DFT results

According to PBEsol ΔSCF on r2SCAN+rVV10 geometries, a surface Si atom (bonded to 3 N, and to N of the adsorbate; 0.4 Å below the adsorbate-free surface's top heavy atom) beside intact adsorbed NF3 on clean (0001) surface of β-Si3N4 (coverage 0.67 per nm²) (remark: its lab check passed, but had no case like this; the surface is metastable, as it has a lower form; at best metastable, as a reacted form is lower) has a Si 2p3/2 binding energy (referenced to the vacuum level of the adsorbate-free surface, calibrated to one measured line) of 107.30 eV and a Si 2p3/2 chemical shift referenced to the substrate's own Si 2p3/2 line of 0.57 eV. At the r2SCAN ΔSCF on r2SCAN+rVV10 geometries level, a surface Si atom (bonded to 3 Si, and to F of the adsorbate; 2.8 Å below the adsorbate-free surface's top heavy atom) beside reacted ClF3 (split into Cl (on Si) and 3 × F (on Si)) on Si(100)-(2×1) with two F atoms per dimer, one at each end (coverage 0.85 per nm²) (remark: other products may be lower) shows a Si 2p3/2 binding energy (referenced to the vacuum level of the adsorbate-free surface, calibrated to one measured line) of 106.59 eV, a Si 2p3/2 chemical shift referenced to the substrate's own Si 2p3/2 line of 1.05 eV, an initial-state contribution to the Si 2p3/2 core-level shift relative to the substrate peak of 0.68 eV and a Si 2p3/2 final-state shift vs. the substrate line of 0.37 eV.